## Zr2PdH2 (1 0 0) [I4/mmm], t_film = 9.5 Å
HSE results
DOS within ~0.2 eV of E_F: 0.601 states/eV per atom

## LaCuRhGe2 [I-4m2]
r2SCAN+SOC results
DOS within ~0.2 eV of E_F: 0.665 states/eV per atom

## ScPd2Sn [P63/mmc]
r²SCAN results
DOS within ~0.2 eV of E_F: 0.466 states/eV per atom

## CeGaO3 (1 0 0) [Pnma], t_film = 5.5 Å
GGA-PBEsol results
DOS within ~0.2 eV of E_F: 1.529 states/eV per atom
spin polarization near E_F: 94.93 %
maximum spin magnetic moment on a single atom: 0.799 μ_B

## MnP-type IrSi (1 1 0) [Pnma], t_film = 5.6 Å
r²SCAN results
DOS within ~0.2 eV of E_F: 0.555 states/eV per atom

## TiCo2Si (1 1 0) [Fm-3m], t_film = 4.0 Å
GGA-PBEsol results
DOS within ~0.2 eV of E_F: 0.824 states/eV per atom
maximum spin magnetic moment on a single atom: 0.000 μ_B

## La6IrSn2 [P-62m]
r²SCAN results
DOS within ~0.2 eV of E_F: 1.286 states/eV per atom

## Pd2NiGe4 (11-20) [R-3m], t_film = 9.6 Å
r²SCAN results
DOS within ~0.2 eV of E_F: 0.445 states/eV per atom

## CrCo (0 0 1) [Pmma], t_film = 17.2 Å
GGA-PBEsol results
DOS within ~0.2 eV of E_F: 1.124 states/eV per atom

## Ti4Fe [I4/m], (100) surface, 14.1 Å film
MS-PBEl results
DOS within ~0.2 eV of E_F: 1.113 states/eV per atom

## Sc3RhAu2 [P4/mmm]
r2SCAN+SOC results
remark: doubtful
DOS within ~0.2 eV of E_F: 0.657 states/eV per atom

## Ti5Pd3 (1 1 0) [P4/mmm], t_film = 8.2 Å
r²SCAN results
DOS within ~0.2 eV of E_F: 1.093 states/eV per atom

## BaCrS2 [P4/nmm]
r²SCAN results
DOS within ~0.2 eV of E_F: 0.157 states/eV per atom
spin polarization near E_F: 99.98 %
maximum spin magnetic moment on a single atom: 3.485 μ_B

## Nb7S12 [C2/m], sheet, 2 layers
rev-vdW-DF2 results
DOS within ~0.2 eV of E_F: 0.561 states/eV per atom

## TaV4Ga3 [Immm]
HISS results
DOS within ~0.2 eV of E_F: 0.346 states/eV per atom

## Ca6O5F (0 1 0) [C2/m], t_film = 15.2 Å
r²SCAN results
DOS within ~0.2 eV of E_F: 0.126 states/eV per atom